## rhombohedral aluminium sulfide (R-3c)
PET-MAD-S 1.6 (machine-learned potential) results
B0: 108 GPa